crystal, space group, system, method, result
orthorhombic HfZn3, Cmcm, -, r2SCAN meta-GGA, total magnetic moment per atom 0.0 μ_B/atom
monoclinic CuSeS3, P21, -, r2SCAN+rVV10, mean atomic volume 21 Å^3/atom
monoclinic Eu2Y2Se5, C2/c, -, r2SCAN meta-GGA, total magnetic moment per atom 1.6 μ_B/atom
monoclinic Bi2SbTe5, C2/m, -, r2SCAN+rVV10, calculated E_g (direct) 0.30 eV
rhombohedral NaMn3AlO8, R-3m, -, HSE06 hybrid DFT, calculated band gap 3.7 eV
trigonal Ra2Ba4Au3Sb3, P-3m1, -, r2SCAN+rVV10, density 7.66 g/cm3; decomposition energy (negative if stable) 16 meV atom⁻¹; cohesive energy E_c 3.74 eV atom⁻¹
tetragonal Fe6Ni2N, P4/mmm, -, r2SCAN meta-GGA, calculated band gap 0.0 eV
wurtzite gallium monoarsenide, P63mc, -, r2SCAN+rVV10, total magnetic moment per atom 0.0 μ_B/atom
orthorhombic Fe3Al2Si4, Cmcm, -, r2SCAN meta-GGA, density 5.06 g/cm3; decomposition energy (negative if stable) 26 meV atom⁻¹; cohesive energy E_c 4.68 eV atom⁻¹; density of states at the Fermi level 0.17 per eV per atom
monoclinic MgAuInSe2, P21/m, -, r2SCAN+rVV10, formation energy -0.8 eV atom⁻¹
monoclinic CrVO4 (chromium(III) vanadate), Cc, transition: Curie, r2SCAN+U fit to orders, Curie temperature T_C in the mean-field approximation (energy-mapping method) 93 K; paramagnetic Curie temperature θ_p by total-energy mapping of magnetic orders 93 K; spin-wave bandwidth from exchange constants fitted to magnetic orderings 29 meV; spin-wave stiffness constant from a fit to the energies of magnetic configurations 41 meV Å²
Li4Tc2ON4, Pmma, (100) surface, r2SCAN meta-GGA, surface energy γ 0.8 J/m^2